{"compound": "rhombohedral calcium imide", "space_group": "R3m, rhombohedral", "method": "HSE06 hybrid DFT", "calculated Eg^dir [eV]": 3.99}
{"compound": "GeBrCl4", "space_group": "P-3", "method": "HSE06 hybrid DFT", "calculated Eg^dir [eV]": 2.66}